Simulation summary

NaEu2Te3 (#15)
functional: r2SCAN+rVV10
D(EF) with spin-orbit interaction: 1.40 per eV per atom

NbV2Ga2 (#12)
functional: r2SCAN meta-GGA
Nb 4d orbital occupancy per atom: 4.4
Nb 4d-band center vs. EF (occupied states): -2.02 eV
V 3d orbital occupancy per atom: 3.9
V 3d-band center vs. EF (occupied states): -1.35 eV
Ga 4s orbital occupancy per atom: 1.1
Ga 4s-band center vs. EF (occupied states): -6.76 eV